Simulation summary

- InP, Sb_In, total magnetic moment 0 μB for q = +2 and 1 μB for q = +1: r2SCAN meta-GGA mass-weighted displacement ΔQ between the charge states (+2/+1) 1.85 amu^½ Å, largest displacement of an atom between the charge states (+2/+1) 0.11 Å
- bixbyite In2O3 in Ia-3, N on O's site next to N on O's site, charge +2, spin 1, about C2 symmetry: HSE06 hybrid DFT (remark: such values missed their lab check; not corrected for spin contamination) zero-field splitting D (spin-spin part only) 21041 MHz, size of the zero-field splitting E (spin-spin part only) 237 MHz
- TiSi2O6 (amorphous), reaction Si-O + NH3 → Si-NH2 + H-O of one molecule with one Si-O bond, one bond selected for low product energy, r = 1.61 Å, CN(attacked Si) = 4 O, CN(leaving O) = 1 Si + 1 Ti, angle at the leaving atom 159°: r²SCAN+rVV10 (remark: this method missed its lab check on reaction energies; a learned potential made the glass; other bonds change too; the search is unsure in glasses with a metal; includes a lasting rearrangement of the glass) free energy of reaction (each gas at 1 bar, 25 °C) -0.23 eV, free energy of reaction (each gas at 1 bar, 400 °C) 0.42 eV, free energy of reaction (each gas at 1 bar, 900 °C) 1.24 eV
- rock salt Al0.75Sc0.25N with Ca on 8.33% of the cation sites and Ti on 8.33% of the cation sites, stress-free, one quasi-random Al28Sc12Ti4Ca4N48 cell: r²SCAN+rVV10 (remark: not checked against measurements) lattice constant a 4.269 Å
- amorphous mixed oxide of indium, gallium and zinc in the atomic proportions 1:1:2, In atom (bonded to 5 O; to 6 O without the defect; 4.00 Å from the defect) at an O vacancy (charge +2; the missing O was bonded to 1 Ga and 2 Zn; nearest metals Zn at 2.4 Å, Zn at 2.5 Å, Ga at 3.0 Å, Zn at 3.1 Å and Ga at 3.3 Å): LAK on r²SCAN geometries (remark: such values missed their lab check, which had only other elements; a learned potential made the glass) quadrupole coupling C_Q of ¹¹⁵In 171 MHz
- HfO2, tetragonal, S.G. P42/nmc, cation sites 6.25% Y and 6.25% P, zero pressure, one Hf28Y2P2O64 SQS: HSE06 on r²SCAN+rVV10 geometries (remark: the same calculation in r2SCAN+rVV10 missed its lab check; the tetragonal cell is distorted, and is tetragonal only on average) energy relative to the polar Pca21 phase -87.2 meV per formula unit
- amorphous In-Zn oxide (In:Zn = 2:1), In atom (bonded to 5 O; 3.94 Å from the defect) at an O vacancy with one H 3.8 Å away (charge -1; as H on metal; the missing O was bonded to 3 In and 1 Zn; the metals nearest to the vacant site are Zn at 1.8 Å, In at 1.8 Å, In at 2.2 Å, Zn at 2.9 Å and In at 3.2 Å): LAK on r²SCAN geometries (remark: such values missed their lab check, which had only other elements; a learned potential made the glass; it may ionize in a larger cell; metals trap two of the electrons, and in HSE06 such forms are almost never as stable as charge +1) quadrupole coupling C_Q of ¹¹⁵In 321 MHz
- ZnTe (F-43m) with Br on 1.56% of the Te sites (2.8×10²⁰ cm⁻³), periodic array of neutral dopants, at the undoped r2SCAN+rVV10 lattice, no spin-orbit coupling: LAK on r²SCAN geometries (remark: the same calculation in HSE06 missed its lab check; the Fermi level is uncertain; the sampled k-points may miss some valleys) Fermi level above the valence band edge 2.518 eV, rise of the absorption edge 0.424 eV
- lone Rh adatom on stepped Pd(111) at the B step (triangular microfacet): RPBE (remark: the same calculation in r2SCAN+rVV10 missed its lab check on metal adatoms; the adatom is metastable, as it's lower once it enters or rearranges the surface; the slab's magnetism may be an artefact) adsorption energy at the step's foot, from the free atom (negative if bound) -3.835 eV
- transition state for conversion of WH2Cl3 and H2 into WH3Cl2 and HCl by homogeneous vapor-phase protonolysis, on the doublet surface: ωB97X-D3(BJ) H-Cl distance (forming bond) 1.44 Å, H-Cl Mayer bond order (forming bond) 0.59
- α-cristobalite SiO2(101) with 4.9 single silanols per nm², etch step (*NH)Si(CH3)3 + H2O(g) → *NH2 + Si(CH3)3(OH)(g) (H2O breaking the last Si-N back bond), 1.63 nm² cell: r²SCAN+rVV10 (remark: so low a frequency is only rough) lower bound on the transition state's imaginary frequency 91 cm-1
- clean silicon (111) surface with its 2×2 adatom–rest-atom reconstruction, O atom (in C5H7O2; bonded to C, and to Si of the surface; one of 2 alike) of reacted acetylacetone (enol) (split into C5H7O2 (on Si) and H (on Si)), at a coverage of 0.65/nm²: r²SCAN on r²SCAN+rVV10 geometries (remark: the real surface's full reconstruction is left out; other products may be lower; less sure, as electrons probably drifted into a level that the hole pulls down) Bader charge of O (with the core hole, counting its charge) -0.83 e, adsorbate's gain of Bader electrons with the core hole (which overstates the charge transfer) 0.49
- hexagonal La2O3 in P-3m1, #164, Hf_La–N_O center, charge -2, on the O site with 4 La at 2.37 to 2.45 Å, atom: N with 1 Hf at 2.02 Å and 4 La at 2.44 to 3.28 Å, part of the defect: HSE06 ΔSCF on r²SCAN geometries (remark: such values missed their lab check) core-level N 1s binding-energy shift (relative to N on O's site at charge -1) 0.15 eV
- regular Si-O bonding site near the all-amorphous interface of Al2O3 on SiO2, 0.4 Å into the amorphous Al2O3 from interface 1, total charge 0, reaction: among the atoms of Si-O + a free H atom, a step that breaks Al-O, Al-O and Al-O and forms Al-O and O-H: HISS (remark: one path at one site in one model; not checked against measurements) energy of the initial state relative to the neutral site alone and a free H atom 0.06 eV, energy of the final state relative to the neutral site alone and a free H atom 1.15 eV
- AlCl3* dissociation into AlCl2* and Cl* on Al-terminated Al3Ti(110) with 15.0 preadsorbed F atoms per nm², simulation cell of 1.4 nm² in the surface plane: r²SCAN+rVV10//rev-vdW-DF2 (remark: the same calculation in rev-vdW-DF2 missed its lab check on clean surfaces' barriers; the saddle has no imaginary mode on a rigid slab; the surface itself rearranges; counts from the reactant's rearranged layer; may include a further rebuilding of the surface; it binds differently on the clean surface) energy of the transition state less that on the clean surface, both relative to the gas 1.38 eV
- the aqueous cleavage of the Hf-O bond of Hf(OH)F2-OHf(OH)3 (a cluster model of HfO2) by HF2⁻, 3 further explicit waters, etchant at 1 mol/L, a path on which the metal first binds the new group: B3LYP-D4/C-PCM (remark: this method missed its lab check; the metal has fewer neighbors than in many solids, so may react far more easily than its film; the metal may hold too few waters; ωB97M-V's barriers on metals are below measured ones; forms with a further bridge, which can be much lower, were left out) Gibbs energy rise at 25 °C (between the two points that set ωB97M-V's barrier) 66.3 kJ/mol
- α-Al2O3, Ge_Al–Mg_Al center, charge +1, spin 1/2, about C1 symmetry, nucleus: O with 3 Al at 1.85 to 2.22 Å and 1 Mg at 2.01 Å, with the most spin: PBEsol on HSE06 geometries (remark: HSE06, which gave the structure, may spread the hole too far) isotropic ¹⁷O hyperfine coupling a -17.7 MHz, axial ¹⁷O hyperfine coupling b (A∥ = a + 2b) -66.0 MHz, quadrupole coupling eQVzz/h of ¹⁷O -7.19 MHz, net spin on the atom (in its Voronoi cell) 0.427 electrons
- H-passivated diamond(111) surface, with every outermost C atom capped by one H, ordered monolayer of the alkyne C12H5F17 (C-H* + R-C≡CH → C-CH=CHR*, R = 1H,1H,2H,2H-perfluorodecyl): rev-vdW-DF2 (remark: this kind of calculation missed its lab check) packing density with the lowest energy per molecule (out of 2.61, 3.04 and 3.65) 3.04 molecules/nm²
- CH3C adsorbed on the Ir(100) surface: rev-vdW-DF2 shortest bond from adsorbate C to surface Ir 2.17 Å, C-C bond length within the adsorbate 1.51 Å, C-H bond length within the adsorbate 1.10 Å
- the aqueous cleavage of the Si-Si bond of SiH(NH2)2-SiH3 (a cluster model of silicon-rich nitride) by HF, 3 further explicit waters, etchant at 1 mol/L, associative path: PBE0-D3(BJ)/SMD//B3LYP-D4 (remark: this method missed its lab check) Gibbs energy of the reactant complex relative to the separated reactants (25 °C) 2.1 kJ/mol, Gibbs energy of the first transition state relative to the separated reactants (Si-F forms, 25 °C) 12.2 kJ/mol, Gibbs energy of the first intermediate relative to the separated reactants (adduct, 25 °C) -41.4 kJ/mol, Gibbs energy of the second intermediate relative to the separated reactants (adduct, 25 °C) 4.9 kJ/mol, Gibbs energy of the third transition state relative to the separated reactants (Si-O forms, 25 °C) 16.6 kJ/mol, Gibbs energy of the third intermediate relative to the separated reactants (adduct, 25 °C) -59.1 kJ/mol
- Si3N4 on polar-face Al0.25Ga0.75N, Si atom (bonded to 4 N at 1.64 to 1.81 Å; 1.6 Å from the defect's centre; 4.3 Å into the amorphous Si3N4 from the interface at the N face (000-1) of Al0.25Ga0.75N) at an N dangling bond (backed by two Si) (charge -1; 3.5 Å into the amorphous Si3N4 from the interface at the N face (000-1) of Al0.25Ga0.75N) in a stack: HSE06 ΔSCF (remark: atoms' shifts narrowly missed their lab check; one small model of the interface; the frozen core made Si's shifts 12% too large in test molecules) core-level Si 2p binding-energy shift (relative to the mean line inside the amorphous Si3N4 without the defect) -1.05 eV
- the reaction SiHCl3* → SiHCl2* + Cl* on Co/Si-terminated CoSi(100) precovered with 8.5 Cl per nm², 1.17 nm² cell: harmonic transition-state theory on RPBE//rev-vdW-DF2 (remark: the saddle has no imaginary mode on a rigid slab; the layer rearranges into a higher form than its reference, and a lower one may exist; any barrier to entering the layer is left out) log10 of the reaction probability per collision from the gas (300 °C, if the layer doesn't block it) -45.3
- rhombohedral LaAlO3 in R-3c, #167, Sc_Al, charge 0, atom: Al with 6 O at 1.84 to 1.92 Å, 3.8 Å from the defect: r2SCAN meta-GGA Bader charge of Al (ground state) 2.52 e, change in the Bader charge of Al (from the perfect crystal) 0.00 e
- SiF2 adsorbed on the Si-terminated HfSi(210) surface (b < c < a): detailed balance with unit sticking on RPBE//rev-vdW-DF2 (remark: the same calculation in rev-vdW-DF2 missed its lab check on binding energies) log10 of the desorption rate constant in s⁻¹ (200 °C) 3.4, log10 of the desorption rate constant in s⁻¹ (300 °C) 5.7, log10 of the desorption rate constant in s⁻¹ (400 °C) 7.3
- the gas-phase abstraction MoCl4 + SiCl3 → MoCl3 + SiCl4: ωB97X-D3(BJ) activation entropy at 298 K and 1 bar (from separated reactants, quartet path) -183.2 J/(mol K), zero-point contribution to the activation enthalpy (from separated reactants, quartet path) 3.5 kJ/mol
- (111) face of bare aluminum, ordered monolayer of the thiol C6H6S (R-SH → RS* + ½ H2, R = phenyl), packing density 3.63 molecules/nm², 1 per supercell: optB88-vdW on rev-vdW-DF2 geometries (remark: this kind of calculation missed its lab check; such changes were mostly too negative; noisy by about 0.05 eV; a thicker slab binds a little more weakly) change in work function on coating -0.53 eV
- AlAs in F-43m, #216, Cu_Al at the As core of the 90° Shockley partial dislocation, Burgers vector 1/6⟨112⟩, line along ⟨110⟩, glide plane (111), core structure: glide set, with the double-period reconstruction, one defect per 16.1 Å of line: r2SCAN meta-GGA distance from Cu to its nearest atom (at the core, charge -2) 2.37 Å, Löwdin charge of Cu (at the core, charge -2) 0.74 e, distance of its best site from the core's centre (charge -2) 0.8 Å, excess Voronoi volume of its best site in the clean core (charge -2) 2.6 %
- adsorbate-free monoclinic HfO2(-111) surface, ordered monolayer of the carboxylic acid C8H8O2 (R-COOH → RCOO* + H*, R = benzyl, H* on a surface anion), packing density 4.58 molecules/nm², 2 per supercell: BEEF-vdW on rev-vdW-DF2 geometries (remark: not checked against measurements) reaction energy per molecule (from the uncoated surface and the gas, negative if favourable) -1.78 eV
- reaction MoH2Cp2* + H* → MoH2(Cp)* + CpH* on Mo/Si-terminated tetragonal MoSi2(110): harmonic transition-state theory on r²SCAN+rVV10//rev-vdW-DF2 (remark: the same calculation in rev-vdW-DF2 missed its lab check on barriers; only an estimate, as no saddle converged) log10 of the forward rate constant in s⁻¹ (200 °C, per site at unit coverages) 1.5, log10 of the forward rate constant in s⁻¹ (300 °C, per site at unit coverages) 3.4, log10 of the forward rate constant in s⁻¹ (400 °C, per site at unit coverages) 4.7, log10 of the backward rate constant in s⁻¹ (300 °C, per site at unit coverages) -1.2
- AlH3(N(CH3)3) adsorbed on Al-terminated Al3Ta(110) precovered with 5.7 I per nm², 1.4 nm² cell: rev-vdW-DF2 (remark: the layer rearranges into a higher form than its reference, and a lower one may exist; an adsorbed state may be short-lived) net Bader charge on the adsorbate -0.03 e, work function change on adsorption -0.89 eV, highest harmonic wavenumber of the adsorbate 3061 cm-1
- quartz-type GeO2, Hf_Ge–N_O center, charge +1, spin 1, about C1 symmetry, nucleus: Hf with 4 O at 1.90 to 2.27 Å and 1 N at 2.35 Å, part of the defect, 2.35 Å from the atom with the most spin: PBEsol on HSE06 geometries net spin on the atom (in its Voronoi cell) -0.018 electrons
- a Ge dangling bond (backed by three Ge) near the interface of GeO2 on Ge(001), 1.5 Å into the Ge from interface 2, total charge 0, reaction: Ge-H + H′2 → Ge-H′ + HH′: HSE06 hybrid DFT (remark: one path at one site in one model; more than one step, with one saddle converged; not checked against measurements) energy of the transition state relative to the neutral passivated site alone and H2 in the gas 2.23 eV